[WC] Bi2O2ClBr (space group P4mm, No. 99): calculated E_g (direct) = 2.565 eV
[SevenNet-l3i5 (machine-learned potential)] double perovskite NaMgLaTeO6, lithium replacing sodium (Li_Na), 1 out of 4: ΔE_sub = 0.14 eV
[v2-sregTM] Pd6SnSb2 (space group P-62m, No. 189), neutral antimony-on-palladium antisite (Sb_Pd) (12-fold site), 27-atom host supercell: density of electronic states g(E) within roughly 0.4 eV on either side of the Fermi level = 0.394 states/eV per atom
[PBEsol] HgZn4SeTe4 (space group R3m, No. 160), (11-20) slab, 8.6 Å slab: ionisation energy = 5.22 eV